Au₅Ag₄In₂ in Pbam, orthorhombic by DFT-PBEsol (remark: without LO-TO splitting) → highest Γ-point phonon frequency 165 cm^-1
Sc₆Sn₂O in Fm-3m, cubic by MACE-MPA-0 (machine-learned potential) (remark: without LO-TO splitting) → highest Γ-point phonon frequency 345 cm^-1